Calculated properties

At the PET-MAD-S 1.6+D3(BJ) (machine-learned potential) level, BaPBiO$_6$ (P312) shows a lowest optical phonon at the zone centre (negative if imaginary) of 96.17 cm⁻¹. At the r2SCAN+D3(BJ) level, InSnSb (P6$_3$mc) (-2.4% uniaxial strain along [0001]) shows a volume of 29 Å³/atom. At the WC level, SrPbCu$_2$Sb$_2$ (P-3m1) shows a density of states within about 0.2 eV of the Fermi level of 0.201 states/eV per atom. At the WC level, TiOsIrAl (F-43m) shows a volume of 14 Å³/atom. At the hybrid DFT (HSE06) level, Ge2AsP (I41md) shows a calculated band gap of 0.0 eV. At the WC level, Mg$_3$ZnS$_4$ (P4/mmm) shows a calculated smallest direct gap of 1.577 eV. According to hybrid DFT (HSE06), Au$_2$Si (Cmc2$_1$) has a calculated band gap of 0.0 eV. According to BEEF-vdW, 4H-SnSe2 (P63mc) (remark: without LO-TO splitting) has a highest zone-center phonon of 242 cm-1. At the DFT (r2SCAN) level, ScZrP (P4/nmm) (on the lattice of ScTiP) shows a resistivity from phonons at 300 K (in the basal plane) of 30.90 μΩ cm, a resistivity from phonons at 300 K (along c) of 61.90 μΩ cm, an electron-phonon coupling constant λ of 0.477 and an electrons' mean free path at 300 K of 3.939 nm. According to EAM (force field), CoPdNi$_2$ (R3m) (+2.4% biaxial strain in the (0001) plane, other dimensions held) (remark: without LO-TO splitting) has a highest zone-center phonon of 272 cm-1. According to DFT (PBEsol), HfTaWMo (Pmmm) (on the lattice of TiTaWMo) has a resistivity at 300 K of 9 μΩ cm. According to DFT (r2SCAN), Ca$_2$Ag$_3$AuIn$_2$ (P-4m2) has a density of states within about 0.4 eV of the Fermi level of 0.387 states/eV per atom, a highest zone-centre vibration of the computed cell of 200.7 cm⁻¹ and an energy of mixing from CaAg2In and CaAu2In in the Fm-3m structure of -4.177 meV/atom. At the DFT (r2SCAN) level, Ca2La4CoNi3 (Cm) (+2% biaxial strain in the (001) plane, other dimensions held) (remark: without LO-TO splitting) shows a highest zone-center phonon of 159 cm-1. At the DFT (LDA) level, Au2CoSnS4 (I-42m) shows a density of states within about 0.2 eV of the Fermi level of 0.629 states/eV per atom. At the AM05 level, Cs$_6$Br$_5$Cl (P-62m) (remark: doubtful: it includes the strain energy of another functional's geometry) shows a formation energy of -1.8 eV/atom. At the OFR2 level, SrLaPd$_2$Sb$_2$ (P-3m1) shows a volume of 26 Å³/atom. At the DFT (r2SCAN) level, Al$_3$BN$_2$As$_2$ (Cm) shows a volume of 14 Å³/atom. According to DFT (PBEsol), CsTaTeO$_6$ (P312) has an elastic constant C13 of 17.63 GPa, an elastic constant C33 of 44.77 GPa, an elastic constant C44 of 11.73 GPa, a Poisson's ratio (Hill average) of 0.318, a longitudinal speed of sound in a polycrystal of 3.840 km/s and a transverse speed of sound in a polycrystal of 1.985 km/s. According to PET-OMAD-S (machine-learned potential), AgCuAl$_6$ (Fm-3m) has a bulk modulus of 96 GPa. At the HISS level, V$_5$Mo (P-3m1) (+2.4% biaxial strain in the (0001) plane, other dimensions held) (remark: doubtful: it relaxed to a cell whose proportions differ from the given one's by over 8%) shows a lowest optical phonon at the zone centre (negative if imaginary) of 111.2 cm⁻¹. At the HISS level, EuOCl (R-3m) (remark: doubtful) shows a calculated band gap of 4.5 eV. At the DFT (PBEsol) level, CaPbSSe (R3m) shows an elastic Debye temperature of 264.0 K. At the DFT (PBEsol) level, ScZrV$_2$Bi$_2$ (I4mm) shows a formation energy of -0.2 eV/atom. At the hybrid DFT (HSE06) level, RuPdNi$_2$Si$_8$ (P4/mmm) shows a calculated band gap of 0.0 eV. According to MS1, AlIn$_5$As$_6$ (P-31m) has a volume of 22 Å³/atom. According to DFT (PBEsol), MnNiPdO$_6$ (P312) has a largest spin moment on one atom of 2.889 μB. At the hybrid DFT (HSE06) level, ScAlN$_2$ (P4/mmm) (-2.4% biaxial strain in the (001) plane) shows a strain normal to the (001) plane of 1.754 %. At the DFT (PBEsol) level, CdPb3Te4 (Pmm2) shows a volume of 32 Å³/atom. At the PET-OMAD-S (machine-learned potential) level, HfTiB$_4$ (P6/mmm) shows a volume of 9 Å³/atom. At the DFT (r2SCAN) level, NbTiSiGe$_3$ (C2) shows a density of 6.872 g/cm³, a mean distance to the nearest neighbour of 2.602 Å, a lattice constant a of 4.961 Å, a lattice constant b of 8.605 Å, a lattice constant c of 5.031 Å and a β of the conventional cell of 119.5 °. According to vdW-DF, Y$_2$PdSn (Amm2) has a density of states within about 0.2 eV of the Fermi level of 0.581 states/eV per atom and a mean Fermi velocity of 3.256 10⁵ m/s. According to DD-r2SCANH, Li$_2$HgSnSeTe$_3$ (Cm) (+2.4% uniaxial strain along [010], other dimensions held) has a calculated smallest direct gap of 1.319 eV.